DFT results

H interstitial in amorphous InGaZnO4 (cooling rate 270 K/ps), 168-atom model no. 6 | DD-PBE0 + transition-state theory with r2SCAN prefactors (remark: a learned potential made the glass; the activation energy is too high, to judge by measurements) | common logarithm of the defect's effective diffusion coefficient in cm² s⁻¹, 100 °C, EF = EC, trapping at charge -1 included: -19.7